compound, symmetry, system, functional, lowest zone-center optical phonon frequency (negative if imaginary) [1/cm]
Ga₂PSb, P-4m2, +1.5% biaxial strain in the (001) plane, DFT (PBEsol), 65.18